Computed values

| Formula | System | Method | Remark | Result |
|---|---|---|---|---|
| hydroxylated α-cristobalite SiO<sub>2</sub>(101) with 4.9 single silanols per nm² | etch step (*O)2SiF2 + HCl(g) + H2O(g) → (*O)SiClF2 + *OH + H2O(g) (HCl breaking the Si-O back bond, with H2O as the proton's relay; once the site has reacted with 1 HF), 1.63 nm² surface cell | r²SCAN+rVV10 | the saddle covers only a later part of the step; the saddle covers only part of the step | zero-point energy (ZPE) contribution to the barrier height, relative to the path's starting point 0.06 eV; zero-point contribution to the energy of the transition state above the separated reactants 0.22 eV |
| Ge(001)-(2×1):H | reaction Si2H6(g) + H* → SiH3* + SiH4(g) (exchange with a surface group; the two bonds swap partners) at a surface Ge atom, 2.56 nm² surface cell | r²SCAN+rVV10 | - | zero-point vibrational contribution to the activation energy out of the adsorbed precursor state -0.05 eV; zero-point vibrational contribution to the energy of the activated complex, relative to the separated reactants -0.01 eV; zero-point correction to E<sub>ads</sub> before reaction 0.04 eV; zero-point vibrational energy (ZPVE) correction to the reaction energy between separated reactants and separated products 0.00 eV |
| Si(100)-(2×1) slab fully Cl-capped at the dimers, one Cl per dimer atom | etch step (*Ge)2(*GeCl)SiCl → the surface without it + SiCl2(g) (SiCl2 leaving, with its neighbour's Cl; Ge in place of three of the site's Si neighbours), 1.18 nm² surface cell | r²SCAN+rVV10 | - | ZPE correction to E<sub>a</sub> -0.08 eV |
| otherwise hydrogen-covered silicon (001)-(2×1) surface with a germanium top layer | reaction SiH2* → Si* + H2(g) (elimination from an adsorbed fragment; the group's H leaves with one of its own H atoms) bridging neighbouring atoms of two dimers in one row (Ge and Ge), 2.36 nm² surface cell | r²SCAN+rVV10 | - | ΔE<sub>ZPE</sub> of activation -0.12 eV; ΔE<sub>ZPE</sub> of the reaction, with the products at infinite separation -0.15 eV |
| bare Cu<sub>2</sub>O(111) surface | ligand transfer O* + SOCl2 → O-SOCl* + Cl*, which hands Cl to a top Cu atom (originally bonded to 1 O), 1.24 nm² surface cell | r²SCAN+rVV10 | its electronic state is in doubt; the path was followed in a higher electronic state; the saddle covers only a later part of the step; the saddle may be that of another motion | zero-point energy (ZPE) contribution to the barrier height, relative to the path's starting point -0.02 eV |
| clean InP(110) surface | reaction CBr4(g) → CBr3* + Br* (dissociative adsorption; CBr3 goes to the P atom and Br to the In atom) at two top atoms that surface each other across a trough (bare In and bare P), 1.47 nm² surface cell | r²SCAN+rVV10 | - | zero-point vibrational contribution to the activation energy out of the adsorbed precursor state -0.04 eV; zero-point vibrational contribution to the energy of the activated complex, relative to the separated reactants -0.03 eV; zero-point correction to E<sub>ads</sub> before reaction 0.01 eV |
| otherwise clean silicon (001)-2×1 surface with one phosphorus atom just beneath the site | reaction SiH2Cl* → SiHCl* + H* (decomposition of an adsorbed fragment; the group's H moves to a surface Si atom that is three or more bonds from its site, and its Si atom bonds to a surface Si atom that is two bonds from its site) at the two atoms of one dimer (Si-SiH2Cl and Si-Cl), 2.36 nm² surface cell | r²SCAN+rVV10 | a bare dimer is flat rather than buckled in some state; its electronic state is in doubt | ΔE<sub>ZPE</sub> of activation -0.10 eV; zero-point correction to ΔE<sub>rxn</sub> 0.01 eV |
| clean GaN(000-1)-(2×2) surface with Ga adatoms | reaction SiH4(g) → SiH3* + H* (dissociative adsorption; SiH3 goes to the Ga adatom and H to the N rest atom) at an adatom and the nearest rest atom (bare Ga and bare N), 1.05 nm² surface cell | r²SCAN+rVV10 | - | zero-point vibrational contribution to the activation energy out of the adsorbed precursor state -0.09 eV; zero-point vibrational contribution to the energy of the activated complex, relative to the separated reactants -0.05 eV; zero-point correction to E<sub>ads</sub> before reaction 0.04 eV; ZPE correction to the reaction energy, separated reactants → product 0.14 eV |
| otherwise H-terminated Si<sub>0.75</sub>Ge<sub>0.25</sub>(001)-(2×1), coherently strained to Si (−1.0% strain) | reaction SiHCl3(g) → SiHCl2* + Cl* (dissociative adsorption; SiHCl2 goes to the Ge atom and Cl to the Si atom) at the two atoms of one dimer (bare Si and bare Ge), 2.36 nm² surface cell | r²SCAN+rVV10 | one random arrangement of the alloy | zero-point vibrational contribution to the activation energy out of the adsorbed precursor state -0.01 eV; zero-point vibrational contribution to the energy of the activated complex, relative to the separated reactants 0.00 eV; zero-point correction to E<sub>ads</sub> before reaction 0.01 eV; ZPE correction to the reaction energy, separated reactants → product 0.02 eV |
| β-Si3N4(0001) with 6.0 OH and 6.0 NH per nm² | reaction O-H* + SiMe3(NMe2) → O-SiMe3* + HNMe2 (first ligand exchange), 1.50 nm² cell | r²SCAN+rVV10 | - | zero-point vibrational contribution to the activation energy out of the adsorbed precursor state 0.07 eV; zero-point vibrational contribution to the energy of the activated complex, relative to the separated reactants 0.04 eV; zero-point correction to E<sub>ads</sub> before reaction -0.03 eV; zero-point vibrational energy (ZPVE) correction to the reaction energy between separated reactants and separated products 0.04 eV |
| pristine anatase TiO<sub>2</sub>(101) | etch step CCl4(g) → CCl3 (near the surface, with no covalent bond to it) + Cl (on 1 Ti), where the CCl3 is held as a cation (CCl4 breaking its C-Cl bond), 1.16 nm² surface cell | r²SCAN+rVV10 | the saddle may be that of another motion | ZPE correction to E<sub>a</sub> (from the adsorbed state) -0.01 eV; zero-point contribution to the energy of the transition state above the separated reactants 0.00 eV |